* Zr3O3N2 in P-1, no. 2: r²SCAN volume 14.3 Å³ per atom
* Zn7Mg24PbO32 in Pm-3m, no. 221: HSE calculated band gap 3.60 eV
* Al2Ga2Zn2Au3Pd3 (11-20) surface in P-3m1, no. 164, slab: large: RPBE adsorption energy of H by RPBE 0.22 eV, adsorption energy of CO by RPBE -0.47 eV, adsorption energy of H less that of CO by RPBE 0.68 eV
* Ru2GdSi in Cmcm, no. 63: r²SCAN root-mean-square Fermi velocity 3.56 10⁵ m/s, plasma frequency along a 2.19 eV, plasma frequency along b 3.38 eV, plasma frequency along c 3.14 eV
* SnIn4Mg2Na8GeTeSe4S11 in P1, no. 1: HSE calculated least direct gap 2.78 eV, calculated band gap with spin-orbit coupling 2.70 eV
* Bi5Lu3O12 in I-43m, no. 217: r²SCAN net moment 0.00 μB per atom
* SnHf2 in Pnma, no. 62: r²SCAN bulk modulus 121 GPa
* AlInRh2 (210) surface in Fm-3m, no. 225: r2SCAN+rVV10 work function 4.48 eV
* Lu4Na2Si9ON16 in Cm, no. 8: DD-r2SCANH with spin-orbit coupling calculated band gap 4.52 eV
* V2K2O5 in Pbam, no. 55: r²SCAN shear modulus 21 GPa, Young's modulus 54 GPa
* IrTaAs in Pnma, no. 62: r²SCAN volume 15.6 Å³ per atom
* Mn13Si2I24 in P-3, (10-10) surface: r2SCAN+U+rVV10 surface energy 0.26 J/m²
* Be6KI13 in R-3, no. 148: r2SCAN+rVV10 volume 34.9 Å³ per atom
* Ag3(BF4)Te in P-43m: r2SCAN+rVV10 density 5.59 g/cm³, cohesive energy 4.08 eV/atom
* GaMn (100) surface in Pnma, no. 62: r²SCAN work function 4.23 eV
* CdCsP in Cmcm, no. 63: r²SCAN energy of formation -0.36 eV per atom
* GaZrSc2 in P4/mmm, no. 123, nitrogen interstitial: r²SCAN binding energy of one added N atom 4.26 eV, volume that one added N atom takes up 1.4 Å³, change of the cell's net moment with one N atom added -3.65 μB
* BeAg2SiSe4 in I-4, no. 82: HSE calculated least direct gap 2.48 eV
* CoGeO4 in Cmmm, (100) surface: r²SCAN surface energy 0.80 J/m²
* MnThAsN in P4/nmm, no. 129: r²SCAN volume 19.0 Å³ per atom
* SrSmInSeS3 in Pnma: derived from HSE06, and from the study of doping limits (r2SCAN+rVV10, against HSE06's band edges) span between the two doping limits 1.15 eV
* AlCrO3 in R3c, ion: Cu, by: interstitial, directions: 1: a search for hops corrected in HSE06 (with a learned potential, which alone relaxed some or all structures) migration barrier for interstitial Cu along the easiest path, by HSE06 2.56 eV
* IrPS in P213, no. 198: r2SCAN+rVV10 density 9.38 g/cm³, energy above competing phases 14 meV/atom, cohesive energy 5.62 eV/atom [measured: IrPS (pyrite type): density 9.4 g/cm³ (298 K, X-ray density)]
* PdSrAs (10-12) surface in P63/mmc, no. 194: RPBE adsorption energy of H by RPBE -0.06 eV